HSE06 predicts that Be$_{Ga}$–Cl$_{O}$ in beta-gallia (C2/m) (charge +1, spin 1/2, on the Ga site with 4 O at a mean 1.84 Å and the O site with 3 Ga at a mean 1.91 Å, about C1 symmetry, nucleus: Ga with 4 O at 1.82 to 1.88 Å, 3.27 Å from the atom with the most spin) (remark: the isotropic part lacks core polarization) has a Fermi contact term for ⁶⁹Ga of -35.1 MHz and an anisotropic part (A∥ − a$_{iso}$)/2 of the ⁶⁹Ga hyperfine interaction of 0.54 MHz.